Calculated properties

- Ca3Zr3Sn2C2 [P-4m2], neutral Zr vacancy (site 1 of 2), 30-atom cell, from the pure elements: PET-OMat-S (machine-learned potential) E$_{f}$ 1.52 eV
- orthorhombic AlInN$_{2}$ [Pmn2$_{1}$, orthorhombic], Al$_{\mathrm{In}}$ (q = 0) center, relative to the pure elements, supercell of 32 atoms: r2SCAN+D4 (remark: doubtful: it includes the strain energy of another functional's geometry) E$_{f}$ -2.72 eV
- Al2O3 [R3m], neutral O vacancy (site 2 of 3), 35-atom cell, O-rich: r2SCAN+D3(BJ) (remark: doubtful: it includes the strain energy of another functional's geometry) E$_{f}$ 7.38 eV
- monoclinic Al$_{2}$GaLi$_{3}$O$_{6}$ [C2/m, monoclinic], Li$_{\mathrm{Al}}$ (q = 0) center, relative to the pure elements, supercell of 36 atoms: DFT-PBEsol E$_{f}$ 6.91 eV